Calculations on an O vacancy near the interface of amorphous Al2O3 on β-Ga2O3(-201) (1.0 Å into the amorphous Al2O3 from interface 2) with HSE06 (remark: one site in one model; shallow levels aren't counted; a lower structure may be missing) yield a stable charge across the gap of β-Ga2O3 of 2 e.

Calculations on interstitial H near the interface of amorphous SiO2 on β-Ga2O3(-201) (5.2 Å into the β-Ga2O3 from interface 2, bonded to 1 O at charge +1, bonded to 2 Ga at charge -1) with r2SCAN (remark: one site in one model; shallow levels aren't counted; its depth differs with its charge) yield a stable charge across the gap of β-Ga2O3 of 1 e.